Simulation summary

near-interface V_Al in a pseudomorphic Al0.5Ga0.5N/GaN(0001) heterostructure, 4.1 Å into Al0.5Ga0.5N from interface 1, Ga-face (0001) GaN against Al0.5Ga0.5N, site bonded to 4 N; HISS (remark: one site in one model; the defect moves or rebonds away from this site; not converged with the cell's size; the same calculation in HSE06 missed its lab check); effective correlation energy U_eff at charge state +3: 0.91 eV